First-principles data

As$_{2}$SO$_{6}$ (P2$_{1}$2$_{1}$2) by r2SCAN+rVV10 and r2SCAN -> elastic tensor component C$_{11}$ 65.5 GPa, elastic tensor component C$_{12}$ 35.6 GPa, elastic tensor component C$_{13}$ 6.1 GPa, elastic tensor component C$_{22}$ 54.8 GPa, elastic tensor component C$_{23}$ 17.0 GPa, elastic tensor component C$_{33}$ 38.0 GPa
TeSe$_{5}$ (C2) by r2SCAN+rVV10 and r2SCAN -> elastic tensor component C$_{44}$ 25.0 GPa, elastic tensor component C$_{55}$ 23.7 GPa, elastic tensor component C$_{66}$ 8.8 GPa, elastic tensor component C$_{15}$ 7.5 GPa, elastic tensor component C$_{25}$ -8.6 GPa, elastic tensor component C$_{35}$ 0.9 GPa
BaCoTeO$_{6}$ (C2) by r2SCAN+U and HSE06 -> elastic tensor component C$_{44}$ 36.2 GPa, elastic tensor component C$_{55}$ 37.9 GPa, elastic tensor component C$_{66}$ 58.6 GPa, elastic tensor component C$_{15}$ 17.3 GPa, elastic tensor component C$_{25}$ -18.3 GPa, elastic tensor component C$_{35}$ 0.3 GPa
B$_{3}$AsO$_{6}$ (C2) by r²SCAN -> elastic tensor component C$_{44}$ 22.4 GPa, elastic tensor component C$_{55}$ 72.3 GPa, elastic tensor component C$_{66}$ 89.7 GPa, elastic tensor component C$_{15}$ -37.6 GPa, elastic tensor component C$_{25}$ 10.3 GPa, elastic tensor component C$_{35}$ -39.0 GPa